{"compound": "(0 1 0) ordered ScTa₀.₅Nb₀.₅O₄ surface", "space_group": "Cmmm", "system": "3.5-Å-thick slab", "method": "r²SCAN+D3(BJ)-ATM", "electron affinity χ [eV]": 4.0}
{"compound": "ThRu₂", "space_group": "I4₁/amd", "system": "neutral Ru-on-Th antisite (Ru_Th), biaxially strained by +1% in the (001) plane, cell of 24 atoms", "method": "r²SCAN", "D(E) averaged from about 0.4 eV below to about 0.4 eV above EF [states/eV per atom]": 1.124}
{"compound": "TiTa2NbC4", "space_group": "P2/m", "system": "B substituting for C (next to 1 Nb, 3 Ta and 2 Ti), 6.25% B", "method": "r²SCAN", "D(E) averaged from about 0.4 eV below to about 0.4 eV above EF [states/eV per atom]": 0.300}
{"compound": "NbWS₄", "space_group": "P-6m2", "system": "Sb-for-S substitution (Sb_S) (next to 3 Nb), 6.25% Sb-doped", "method": "TPSS", "D(E) averaged from about 0.4 eV below to about 0.4 eV above EF [states/eV per atom]": 0.326}
{"compound": "strontium disilicide", "space_group": "P4₁32", "system": "As-for-Si substitution (As_Si), 1/16 substitution", "method": "r²SCAN+SOC", "remark": "doubtful: it includes the strain energy of another functional's geometry", "ΔE_sub [eV]": -0.2}
{"compound": "D019 Ni₃Sn", "method": "PBE", "a [Å]": 5.312, "lattice constant c [Å]": 4.258, "crystal density [g/cm³]": 9.407, "mean NN distance [Å]": 2.571, "minimum distance between any two atoms [Å]": 2.542, "experiment": "a = 5.3 Å (LT, Mg3Cd type, XRD)"}
{"compound": "TaAl", "system": "(110)-oriented film, ≈12-Å-thick layer, film plane {100} in the underlying cubic frame", "method": "LDA", "workfunction [eV]": 4.4}
{"compound": "Sn₃ZnO₄", "space_group": "Pmm2", "system": "nanosheet, 3 monolayers", "method": "r²SCAN+D3(BJ)", "remark": "doubtful", "ionisation energy [eV]": 3.8}
{"compound": "(1 1 1) L12 Ni₃Fe surface", "space_group": "Pm-3m", "system": "4.1-Å-thick slab", "method": "vdW-DF-cx", "remark": "doubtful: it includes the strain energy of another functional's geometry", "surface formation energy [J/m^2]": 2.8}
{"compound": "(1 1 1) palladium surface", "space_group": "Fm-3m", "system": "11.4-Å-thick slab", "method": "optB88-vdW", "D(E) averaged from about 0.2 eV below to about 0.2 eV above EF [states/eV per atom]": 2.304}
{"compound": "AuAgIn", "space_group": "F-43m", "system": "Mg-for-In substitution (Mg_In), 1/8 substitution", "method": "PET-OMat-S (machine-learned potential)", "ΔE_sub [eV]": -0.3}
{"compound": "(0 1 0) WVO₄ surface", "space_group": "Cmmm", "system": "6.9-Å-thick slab", "method": "WC", "remark": "doubtful: it includes the strain energy of another functional's geometry", "surface formation energy [J/m^2]": 0.9}
{"compound": "ordered SnAs₀.₂₅P₀.₇₅", "space_group": "Pm-3m", "method": "PBE+D3(BJ)", "longitudinal wave velocity of the polycrystalline aggregate [km/s]": 4.710, "transverse elastic wave velocity in the polycrystal [km/s]": 2.660, "Debye temperature from elastic wave velocities [K]": 314.0}
{"compound": "ordered Ga₀.₅Al₀.₅P₀.₅Sb₀.₅", "system": "(11-20)-oriented film, around 8 Å in thickness, indices relative to the ordered structure's axes, outermost Sb exchanged for N", "method": "PBE+D3(BJ)", "electron affinity χ [eV]": 3.9}
{"compound": "SnPtS₂Se₂", "space_group": "Pm", "system": "nanosheet, 1-layer", "method": "HSE06@PBE", "calculated bandgap [eV]": 1.6}
{"compound": "(11-20) A-type yttrium sesquioxide surface", "system": "7.3-Å-thick slab", "method": "LDA", "remark": "doubtful: it includes the strain energy of another functional's geometry", "surface formation energy [J/m^2]": 1.7, "experiment": "Y2O3 (cubic, Ia-3): mean surface energy 1.66 J/m² (surface enthalpy)"}
{"compound": "ordered In₀.₂₅Ga₀.₇₅Se", "space_group": "Cm", "system": "nanosheet, 1-layer", "method": "MS2", "remark": "doubtful: it includes the strain energy of another functional's geometry", "E_form [eV/atom]": -0.6}
{"compound": "ordered Sn₀.₇₅Si₀.₂₅O₂", "space_group": "Cmmm", "system": "neutral O interstitial (Oᵢ), 24 atoms/cell", "method": "MS2", "calculated largest spacing between adjacent energy levels near the Fermi level [eV]": 1.904, "calculated occupied-unoccupied gap [eV]": 1.904}
{"compound": "Mg₂H₂O₃", "space_group": "P-3m1", "system": "N-for-O substitution (N_O) (6-fold site), 1/12 substitution", "method": "PBEsol+D3(BJ)", "M_tot per cell [μ_B]": 1, "largest local magnetic moment (spin contribution) [μ_B]": 0.276}
{"compound": "NbMoS2Se2", "space_group": "P-6m2", "system": "neutral Mo vacancy, 24-atom cell, from the pure elements", "method": "vdW-DF-cx", "remark": "doubtful: it includes the strain energy of another functional's geometry", "E_form [eV]": 5.1}
{"compound": "(1 1 0) NiCuAl₂ surface", "space_group": "P4/mmm", "system": "4.1-Å-thick slab", "method": "LDA", "workfunction [eV]": 4.8}
{"compound": "cubic CsO₄Cl", "system": "neutral vacant O site (Va_O), 24 atoms/cell", "method": "PBE", "calculated largest spacing between adjacent energy levels near the Fermi level [eV]": 4.909, "calculated occupied-unoccupied gap [eV]": 4.909}
{"compound": "GeC₃", "space_group": "P-4m2", "system": "neutral interstitial Li atom (Liᵢ), 32 atoms/cell", "method": "PBEsol", "largest displacement magnitude among host-lattice atoms [Å]": 0.083}
{"compound": "YAlO3", "space_group": "R-3c", "method": "PBEsol", "E_form [eV/atom]": -3.4, "experiment": "YAlO3 (perovskite, Pnma): formation enthalpy -1813.4 kJ/mol (298 K)"}
{"compound": "beta-tritin tetranitride", "system": "C-for-N substitution (C_N) (site 2 of 2), 1/16 substitution", "method": "revPBE+D3(BJ)", "calculated occupied-unoccupied gap [eV]": 0.174}
{"compound": "(0 0 1) scheelite-type NaO₄I surface", "system": "11.4-Å-thick slab", "method": "r²SCAN", "ionisation energy [eV]": 8.7}
{"compound": "IrAsI", "system": "nanosheet", "method": "LDA", "remark": "doubtful", "D(E) averaged from about 0.4 eV below to about 0.4 eV above EF [states/eV per atom]": 0.654}
{"compound": "BaLa2Cl8", "space_group": "C2/m", "system": "(100) surface, 12.6 Å film", "method": "MACE-MPA-0 (machine-learned potential)", "surface formation energy [J/m^2]": 0.2}
{"compound": "Sb₂SSeTe", "space_group": "P2₁/m", "system": "nanosheet, 1-layer", "method": "PBE+D3(BJ)", "ionisation energy [eV]": 5.1}
{"compound": "La₄Ti₃O₁₂", "space_group": "R-3", "system": "neutral interstitial H atom (Hᵢ), 38 atoms/cell", "method": "PBE", "remark": "doubtful", "M_tot per cell [μ_B]": 1}
{"compound": "plumbous iodide", "system": "Bi-for-Pb substitution (Bi_Pb) in a sheet, 1/12 substitution", "method": "PET-OMat-S (machine-learned potential)", "ΔE_sub [eV]": 1.1}
{"compound": "Y₃In₂Ga₂AlN₈", "space_group": "C222", "method": "PBEsol", "average distance between Ga and its 6 nearest neighbours [Å]": 2.296}